Simulation summary

formula  case  method  remark  result
amorphous quaternary In-Ga-Zn-O oxide, In:Ga:Zn = 1:4:1 by atom count  -  r²SCAN  a learned potential made the glass  mean O coordination number 3.23
C_i in the Ru(0001)-electrode/amorphous SiO₂/Ru(0001)-electrode stack with 1.1 nm⁻² of excess O  1.0 Å from the electrode's outer plane at interface 1, 10.5×10¹³ per cm²  HSE  one site in one model; run without spin; only its sign was checked against measurements  electron Schottky barrier shift (positive if the effective work function rises) 0.13 eV